DFT results

According to rev-vdW-DF2, the dissociation of adsorbed Ti(N(CH3)2)3 into adsorbed Ti(N(CH3)2)2 and N(CH3)2 on Al-terminated Al3Ti(110) (remark: the program warned about an electronic state) has a Ti–N distance in the transition state, breaking bond of 2.90 Å, a ν_imag of the transition state (magnitude, slab frozen) of 71 cm⁻¹, a net atomic Bader charges summed over the adsorbate in the transition state of -1.23 e and a zero-point energy correction to the forward activation energy of -0.05 eV.
According to rev-vdW-DF2, the reaction Ti(N(CH3)2)2* → Ti(N(CH3)2)* + N(CH3)2* on Al-terminated γ-TiAl(110) has a Ti–N distance in the transition state, breaking bond of 2.94 Å, a ν_imag of the transition state (magnitude, slab frozen) of 125 cm⁻¹, a net atomic Bader charges summed over the adsorbate in the transition state of -0.81 e and a zero-point energy correction to the forward activation energy of -0.04 eV.